optB88-vdW//rev-vdW-DF2 predicts that CH₃CH₂O* on tmm-precovered Ru(0001) (2.9 tmm/nm²) (1.02 nm² cell, tmm: trimethylenemethane) (remark: the same calculation in rev-vdW-DF2 missed its lab check on clean surfaces) has a formation energy taking CH₄(g), H₂O(g) and H₂(g) as reference states of 1.24 eV and an E_ads − E_ads(clean surface), positive if weaker of 0.62 eV. optB88-vdW//rev-vdW-DF2 predicts that BH₂ on Br/Mo(321) at an Br precoverage of 7.2 atoms/nm² (periodic surface cell of 1.11 square nanometres) (remark: the same calculation in rev-vdW-DF2 missed its lab check on clean surfaces) has a formation energy relative to BH₃(g) and H₂(g) of -1.94 eV and an E_ads − E_ads(clean surface), positive if weaker of 0.60 eV.